DFT results

With PBEsol on HSE06 geometries, we obtain for an O vacancy with added H (charge +3; 2.4 Å into the amorphous InGaZnO4 from the interface; nearest its centre are H at 0.0 Å, O at 1.0 Å and O at 1.9 Å) in a stack of amorphous SiO2 on amorphous InGaZnO4 (model 2) (remark: atoms' shifts narrowly missed their lab check; one small model of the interface; includes a wider rearrangement of the stack; an unsure alignment; atoms move off their sites; the passivant doesn't stay bonded at the defect) an initial-state contribution to the defect-induced In 3d binding-energy shift of an atom 3.2 Å from the defect's center of 0.00 eV, an initial-state contribution to the defect-induced O 1s binding-energy shift of an atom 3.2 Å from the defect's center of 0.54 eV, a defect-induced chemical shift of the oxygen 1s binding energy (initial state, one atom, lower-valued of 2 environments at 3.3 Å from the defect centre) of 0.03 eV, an initial-state O 1s core-electron binding energy shift (ΔCEBE) induced by the defect on one atom lying 3.3 Å from its centre, the higher in value of 2 classes at that radius of 0.35 eV, a defect-induced chemical shift of the gallium 2p binding energy (initial state, one atom, lower-valued of 2 environments at 3.3 Å from the defect centre) of 0.17 eV and an initial-state Ga 2p core-electron binding energy shift (ΔCEBE) induced by the defect on one atom lying 3.3 Å from its centre, the higher in value of 2 classes at that radius of 0.69 eV.